DFT results

crystal	symmetry	system	functional	remark	result
initially bare Ir(100), after adsorbing 10.2 N per nm²	-	reaction 1/2 N2(g) → N(surface), 1.18 nm² cell	rev-vdW-DF2//r2SCAN+rVV10	r2SCAN+rVV10 missed its lab check; a rebuilt layer, which a real surface needn't reach	coverage-averaged reaction energy, 0 → this coverage 0.12 eV; mean reaction energy between 6.8 nm⁻² and this coverage 0.75 eV
rutile SnO2	P42/mnm	Al on Sn's site next to Zn on Sn's site, charge -2, spin 1/2, about Cs symmetry, nucleus: Sn with 6 O at 1.99 to 2.12 Å, 3.67 Å from the atom with the most spin	HSE	the isotropic part lacks core polarization	smallest-magnitude principal value of the ¹¹⁹Sn hyperfine tensor 11.2 MHz; ¹¹⁹Sn hyperfine A-tensor eigenvalue with the second-largest absolute value 12.3 MHz; principal ¹¹⁹Sn hyperfine coupling constant of largest magnitude 12.8 MHz
the reaction Mo((CH3)3CN)2(N(CH3)2)2* → Mo((CH3)3CN)2(N(CH3)2)* + N(CH3)2* on Mo(321) precovered with 9.0 NH per nm²	-	1.67 nm² cell	rev-vdW-DF2	this method missed its lab check on clean surfaces' barriers; the layer rearranges into a higher form than its reference, and a lower one may exist; it may split as it lands; the search may have missed a lower arrangement of the layer	reaction barrier measured from the adsorbed reactant 0.33 eV
clean Al(111)	-	C atom (in C6H7; bonded to 3 H and C) of reacted Pt(MeCp)Me3 (split into C3H9Pt (on Al) and C6H7 (on Al)), coverage 0.91 per nm²	PBEsol ΔSCF on r2SCAN+rVV10 geometries	its lab check passed, but had no case like this; other products may be lower; the hole is probably overscreened in this small cell; a charge-transfer final state, so the main line may lie higher	C 1s core-level binding energy relative to E_F (calibrated against one experimental peak) 285.52 eV
hydroxylated (101) face of α-cristobalite (SiO2) bearing 4.9 Q³ silanols per nm²	-	etch step (*O)SiF3 + ClF3(g) → *OClF2 + SiF4(g) (ClF3 breaking the last Si-O back bond; once the site has reacted with 2 HF), 1.63 nm² cell	HSE06-D3(BJ)//r2SCAN+rVV10	not checked against measurements; a better way to the gas may need less	desorption energy of the gas-phase product 0.21 eV
single Pt adatom on a pseudomorphic Ag bilayer on Pt(111)	-	-	r2SCAN+rVV10	not checked against measurements; the program warned about an electronic state; the slab's magnetism may be an artefact; the added element's arrangement is assumed	hopping diffusion barrier E_hop along the lowest-barrier direction 0.055 eV
cubic CSi	F-43m, cubic	in shear on (001) along [110], other stresses relaxed	r²SCAN	-	strain normal to the shear plane at 1.4% shear strain 0.0 %; strain normal to the shear plane at 3.5% shear strain 0.1 %; strain normal to the shear plane at 7% shear strain 0.5 %; strain normal to the shear plane at 10.5% shear strain 1.2 %; strain normal to the shear plane at 14% shear strain 2.0 %; strain normal to the shear plane at 17.5% shear strain 3.0 %
a free-standing (10-10) film of 6 cation layers cut from wurtzite (P63mc) ZnO	-	2×1 cell, bare, doped with 1 Mg for Zn per 34 Å² cell, dopants in the second cation layer	LDA on r2SCAN+rVV10 geometries	the same calculation in r2SCAN+rVV10 missed its lab check	segregation energy from the film center, negative if favorable 0.008 eV per Mg
aqueous cleavage of the Si-As bond of SiH2(OH)-AsH2 (a cluster model of arsenic-doped silicon) by HF2⁻ with NH4⁺	-	3 further explicit waters, etchant at 1 mol/L, its parts already together, associative path	ωB97M-V/C-PCM//B3LYP-D4	this method missed its lab check; in ωB97M-V/SMD it lies below a neighboring minimum, so is no barrier from that side	ΔG(TS2, Si–As cleavage + H transfer) vs. separated reactants at 25 °C 31.2 kJ/mol
a-InGaZnO (In:Ga:Zn = 2:3:1)	-	O atom (bonded to 1 In, 1 Ga and 1 Zn at 1.84 to 2.19 Å), defect-free, quenched sample 8	r2SCAN with semicore states	such values missed their lab check; a learned potential made the glass	oxygen-17 quadrupolar coupling C_Q 4.00 MHz
amorphous In-Ga-Zn oxide (In:Ga:Zn = 4:1:1)	-	O atom (bonded to 3 In at 2.07 to 2.11 Å), defect-free, quenched sample 7	r2SCAN with semicore states	such values missed their lab check; a learned potential made the glass	oxygen-17 quadrupolar coupling C_Q 3.56 MHz
cubic ordered Ga0.25Al0.75P	P-43m, cubic	interstitial Pd (Pd_i), an ordered alloy	r²SCAN	the spin is unsure; a lower state may be missing	number of unpaired electrons (q = +1) 1; number of unpaired electrons (q = 0) 0.0; local magnetic moment on the Pd atom in charge state +1, within its PAW sphere 0.37 μB
Si(100)-2×1 saturated with one OH and one H per dimer (OH groups aligned on one side of the row)	-	band of the Hf-Cl stretch of Cl bonded to Hf (3 modes per cell) at the reacting site before the step O-H* + O-HfCl3* → (O)2HfCl2* + HCl (earlier: HfCl4 binds at O-H and loses Cl as HCl), 1.2 nm² cell	GGA-PBEsol	not checked against measurements; rough, from few k-points	total in-plane IR intensity per cell (both components added) 390 km/mol
B on Si's site with added H near the interface of SiO2 on Si(001) (model 2)	-	2.8 Å into the Si from interface 1	HISS	one site in one model; includes a wider rearrangement of the stack; not checked against measurements	passivation reaction energy ΔE_r (products minus reactants, H2 molecules as the atom reservoir, E_F at mid-gap of Si) 0.21 eV
Si dangling bond back-bonded to three Si atoms near the HfO2/Si(001) interface	-	0.7 Å into the Si from interface 2, the lower (001) face of Si against HfO2, total charge -1, reaction: Si-H → H in one of that atom's back bonds	HISS	one path at one site in one model; a carrier stays in the bands, so the reacting atoms have another charge; the same calculation in HSE06 missed its lab check	activation barrier in the forward direction 1.64 eV; backward barrier 0.67 eV; reaction energy, ΔE 0.98 eV
monoclinic ZrO2	P21/c	Mg on Zr's site next to Ti on Zr's site, charge -1, spin 1/2, about C1 symmetry, nucleus: O with 2 Zr at 2.01 to 2.04 Å and 1 Mg at 2.10 Å, 2.71 Å from the atom with the most spin	HSE	this charge is never the stable one	p contribution to the site's PAW-sphere spin magnetisation 0.034 electrons